Computed values

According to r2SCAN, a neutral Sr interstitial in Sr2YRh4Sb3 [P-4m2] (30-atom cell, from the pure elements) has a defect formation energy of 3.25 eV. According to HSE06, the neutral point defect v_As (5-fold site) in orthorhombic As2 Mo1 [No. 36] (in the arsenic-rich limit, using a cell of 36 atoms) (remark: doubtful: it includes the strain energy of another functional's geometry) has a defect formation energy of 3.67 eV. At the vdW-DF3-opt2 level, the neutral point defect v_Rb in rhombohedral Au3 Bi2 Na2 Rb1 [No. 166] (32 atoms per supercell, pure elements as reference) shows a defect formation energy of 1.72 eV. According to PBEsol, the neutral point defect v_N (site 2 of 3) in rhombohedral Al1 Ga6 N3 P4 [No. 160] (56 atoms per supercell, pure elements as reference) (remark: doubtful) has a defect formation energy of 2.27 eV. According to HSE06, the neutral point defect v_Ag in tetragonal Ag1 C1 Ca2 Ni1 [No. 123] (30 atoms per supercell, pure elements as reference) (remark: doubtful: it includes the strain energy of another functional's geometry) has a defect formation energy of 0.31 eV. According to r2SCAN, the neutral point defect Al_Rh in rhombohedral Al1 La2 Rh3 [No. 166] (24 atoms per supercell, pure elements as reference) has a defect formation energy of 1.26 eV. At the MACE-MPA-0 (machine-learned potential) level, a neutral Sn interstitial in Sc3SnN2 [P63/mmc] (36-atom cell, from the pure elements) shows a defect formation energy of 4.66 eV. According to r2SCAN, a neutral Se vacancy (site 1 of 3) in Ag2SnSe3 [Fdd2] (24-atom cell, from the pure elements) has a defect formation energy of 1.72 eV. At the OFR2 level, the neutral point defect Ti_Mo in monoclinic Mo1 Si4 Ti3 [No. 6] (32 atoms per supercell, pure elements as reference) (remark: doubtful: it includes the strain energy of another functional's geometry) shows a defect formation energy of -1.15 eV. At the PBEsol level, the neutral point defect v_Al (next to 4 Al, 1 Nb and 7 Ti) in orthorhombic Al6 Nb1 Ti5 [No. 71] (36 atoms per supercell, pure elements as reference) shows a defect formation energy of 2.94 eV. At the AM05 level, the neutral point defect Li_i in trigonal Cs1 Ge1 I1 O6 [No. 149] (27 atoms per supercell, pure elements as reference) (remark: doubtful: it includes the strain energy of another functional's geometry) shows a defect formation energy of -2.01 eV. According to r2SCAN+D3(BJ)-ATM, the neutral point defect v_Ag (site 3 of 3) in tetragonal Ag4 As3 Ba2 Sb1 [No. 115] (30 atoms per supercell, pure elements as reference) (remark: doubtful: it includes the strain energy of another functional's geometry) has a defect formation energy of 0.38 eV. According to r2SCAN+D3(BJ), the neutral point defect v_Ga (site 1 of 2) in trigonal Ga1 In3 Se2 Te2 [No. 156] (48 atoms per supercell, pure elements as reference) has a defect formation energy of 2.39 eV. According to LDA, the neutral point defect Cd_i in monoclinic Cd2 Hg1 Te3 [No. 5] (24 atoms per supercell, pure elements as reference) (remark: doubtful: it includes the strain energy of another functional's geometry) has a defect formation energy of 0.54 eV. At the SevenNet-0+D3(BJ) (machine-learned potential) level, the neutral point defect v_O (site 6 of 6) in monoclinic Cd3 Mg1 O6 Zn2 [No. 8] (24 atoms per supercell, pure elements as reference) shows a defect formation energy of 3.42 eV. According to optPBE-vdW, the neutral point defect v_Sn in monoclinic Sn4 Zn1 [No. 15] (in the tin-rich limit, using a cell of 30 atoms) (remark: doubtful: it includes the strain energy of another functional's geometry) has a defect formation energy of -0.08 eV. According to vdW-DF2, a neutral Se-on-Ga antisite (site 3 of 3) in In5Ga3TeSe7 [Pm] (32-atom cell, from the pure elements) (remark: doubtful: it includes the strain energy of another functional's geometry) has a defect formation energy of 2.35 eV. According to vdW-DF-C09, the neutral point defect v_Pd (site 2 of 2) in rhombohedral Ge1 Pd4 Se8 [No. 166] (26 atoms per supercell, pure elements as reference) (remark: doubtful: it includes the strain energy of another functional's geometry) has a defect formation energy of 2.53 eV. At the MACE-MPA-0 (machine-learned potential) level, a neutral Cd vacancy (4-fold site) in Cd2OS [Pnma] (32-atom cell, from the pure elements) shows a defect formation energy of 3.26 eV. According to PBEsol, a neutral Co-on-Ca antisite in CaLaCo4 [F-43m] (24-atom cell, from the pure elements) has a defect formation energy of 0.91 eV. At the SevenNet-0 (machine-learned potential) level, the neutral point defect In_Ag in trigonal Ag2 In3 La3 Rh1 [No. 157] (27 atoms per supercell, pure elements as reference) shows a defect formation energy of -0.28 eV. According to r2SCAN-L, the neutral point defect Sn_Zr (14-fold site) in orthorhombic Al2 Sn1 Zr5 [No. 69] (32 atoms per supercell, pure elements as reference) (remark: doubtful: it includes the strain energy of another functional's geometry) has a defect formation energy of 0.31 eV. At the MS1 level, a neutral Li interstitial in Ba3Sc2O7 [I4/mmm] (60-atom cell, from the pure elements) (remark: doubtful: it includes the strain energy of another functional's geometry) shows a defect formation energy of -2.29 eV. According to HSE06, the neutral point defect Va_O (next to 1 V and 1 W) in tetragonal Nb1 O10 V1 W2 [No. 99] (28 atoms per supercell, pure elements as reference) (remark: doubtful: it includes the strain energy of another functional's geometry) has a defect formation energy of 3.05 eV.